With PBEsol+DMFT, we obtain for F substituting for N (site 4 of 4) in trigonal W4VCN4 (P3m1) (site fraction 1/16) a maximum long-time d-shell magnetic moment in the paramagnetic phase of 0.144 μ_B and a largest equal-time local magnetic moment of any d shell of 1.718 μ_B.